Crystal, Space group, Functional, Bulk modulus B0 [GPa], measured
tetragonal Al3Ru, "P42/mnm, No. 136", r2SCAN+rVV10, 124, -
Er7PtS5, Cmcm, r2SCAN meta-GGA, 97, -
Fe8Al, R-3, r2SCAN meta-GGA, 164, -
orthorhombic Cd3TeS2, "Cmc21, No. 36", r2SCAN+rVV10, 55, -
rhombohedral PtNiSr3O6, "R-3c, No. 167", r2SCAN meta-GGA, 121, -
NaAuSn, Imm2, r2SCAN meta-GGA, 50, -
YRhSn2, Cmcm, r2SCAN meta-GGA, 100, -
Ca6Ag2Hg, Immm, r2SCAN meta-GGA, 28, -
trigonal AlMoSi, "P3212, No. 153", r2SCAN meta-GGA, 190, -
tetragonal ScGeO, "P4/nmm, No. 129", r2SCAN meta-GGA, 108, -
monoclinic Co2SrO4, "P21/m, No. 11", r2SCAN meta-GGA, 170, -
monoclinic MnBaB2O5, "P21/c, No. 14", r2SCAN meta-GGA, 77, -
tetragonal DySe2, "P4/nmm, No. 129", r2SCAN+rVV10, 87, -
monoclinic SnBa2Sb3, "Pm, No. 6", r2SCAN+rVV10, 31, -
cubic Bi4Ag3La3, "I-43d, No. 220", r2SCAN meta-GGA, 62, -
tetragonal Zn2CdMgTe4, "I-42m, No. 121", r2SCAN+rVV10, 46, -
rhombohedral La2NBr2, "R-3m, No. 166", r2SCAN+rVV10, 37, -
orthorhombic Ni5DyP2, "Immm, No. 71", r2SCAN meta-GGA, 179, -
cubic Pt2Mo3N, "P4132, No. 213", r2SCAN meta-GGA, 318, -
monoclinic Al14Mg3O24, "Cm, No. 8", r2SCAN meta-GGA, 201, -
B-site ordered inverse spinel Fe2NiO4, "P4122, No. 91", r2SCAN+U+rVV10, 202, "Fe2NiO4 (spinel, Fd-3m): bulk modulus = 182 GPa"
W23Rh48Ir, Pm, r2SCAN meta-GGA, 310, -
cubic Hg3MgTe4, "P-43m, No. 215", r2SCAN+rVV10, 42, -
cubic Mg8Se7S, "F-43m, No. 216", r2SCAN meta-GGA, 51, -
orthorhombic ZnY2Te, "Cmcm, No. 63", r2SCAN meta-GGA, 62, -
orthorhombic CuRhLa, "Pnma, No. 62", r2SCAN meta-GGA, 94, -
tetragonal SmNaO2, "I41/amd, No. 141", r2SCAN meta-GGA, 99, -
monoclinic Ti2MgO5, "C2/c, No. 15", r2SCAN+U, 177, "Ti2MgO5 (karrooite, pseudobrookite type, Cmcm): bulk modulus = 165 GPa (ordered cations, isothermal, K' fixed at 4, high-pressure X-ray diffraction)"
La4OsSi5O18, P1, r2SCAN meta-GGA, 67, -
triclinic Ag5Mg2Li2, "P-1, No. 2", r2SCAN meta-GGA, 63, -
cubic BiPtMg, "F-43m, No. 216", r2SCAN meta-GGA, 92, -
orthorhombic Zr2HfO, "Pnna, No. 52", r2SCAN+rVV10, 149, -